Task: estimate the PET-OMAD-S (machine-learned potential) result for ZrSn2CuN (P4/mmm, #123).
Answer: lowest zone-centre optic mode frequency (negative when imaginary) -249.0 cm⁻¹

Q: What does r2SCAN-L give for MoPd4 (I4/m, #87) (+2% biaxial strain parallel to (001))?
A: The volume is 15 A^3/atom.

Q: What does PBEsol+SOC give for Ta2CrMn3 (R-3m)?
A: The net magnetic moment μ is 0.4 μ_B/atom.

Task: estimate the SevenNet-l3i5 (machine-learned potential) result for Na2YBiO4 (P2/m, #10) (at 2.5 GPa).
Answer: volume 14 A^3/atom